atomic Si adsorbate/Ir(211) system; rev-vdW-DF2; shortest bond from adsorbate Si to surface Ir 2.42 Å
cyclo[C(CH2CH3)(SiCl)CHCHCHCH] adsorbate on the Si-terminated IrSi(011) facet (axes b < a < c); rev-vdW-DF2; shortest bond from adsorbate Si to surface Ir 2.35 Å; shortest bond from adsorbate C to surface Si 1.92 Å; shortest bond from adsorbate C to surface Ir 2.42 Å; longest C-C bond length within the adsorbate 1.59 Å; C-Si bond length within the adsorbate 1.95 Å; Si-Cl bond length within the adsorbate 2.16 Å